Calculated properties

RuZn6Hg10LiO18 (space group P1) / r²SCAN (remark: the magnetic order is undecided) / net moment: 0.08 μB per atom
CdPt4NaB2 (space group I-42m) / r²SCAN / net moment: 0.00 μB per atom
AuBa2O3 (space group C2/m) / r2SCAN+rVV10 / net moment: 0.00 μB per atom
Ni4SrSb2 (space group I4/mcm) / r²SCAN / net moment: 0.00 μB per atom
Bi4NbBa4 (space group P42/nmc) / r2SCAN+rVV10 / net moment: 0.11 μB per atom
Bi2NaOS2Cl (space group P4/nmm) / r2SCAN+rVV10 / net moment: 0.00 μB per atom
Mo7Hf (space group C2/m) / r²SCAN / net moment: 0.00 μB per atom
PtLuB3 (space group Cmcm) / r²SCAN / net moment: 0.00 μB per atom
half-Heusler titanium cobalt antimonide / GGA-PBEsol / net moment: 0.00 μB per atom
Cr2AgF7 (space group Pnma) / r²SCAN / net moment: 0.00 μB per atom
Mg2P2Se6 (space group C2/m) / HSE06 / net moment: 0.00 μB per atom
In7Ni9Cs2Sb4 (space group R-3m) / r2SCAN+rVV10 / net moment: 0.00 μB per atom
V11AuAg12F72 (space group P2/m) / r²SCAN / net moment: 0.00 μB per atom
GaMg13Te7Se7 (space group R3) / HSEsol / net moment: 0.00 μB per atom
γ′-Co3Ti / GGA-PBEsol (remark: the magnetic order is undecided) / net moment: 0.15 μB per atom
CsSc4GeN3 (space group Cmcm) / r²SCAN / net moment: 0.00 μB per atom
SnCoW2 (space group P4/nmm) / r²SCAN / net moment: 0.38 μB per atom
Al4Hf2C5 (space group R-3m) / HSE06 / net moment: 0.00 μB per atom
HfCs2I4Cl2 (space group C2/m) / r2SCAN+rVV10 / net moment: 0.00 μB per atom
CuAuTlP2 (space group Cmcm) / r²SCAN / net moment: 0.00 μB per atom
Bi2Sr2O7 (space group Imma) / r²SCAN / net moment: 0.00 μB per atom
Nb11AgLi60O60 (space group P2/m) / r²SCAN / net moment: 0.00 μB per atom
Lu8Ca3SrO16 (space group Pm) / r²SCAN / net moment: 0.00 μB per atom
AgLaCa2AsBr5 (space group P-3m1) / r2SCAN+rVV10 / net moment: 0.00 μB per atom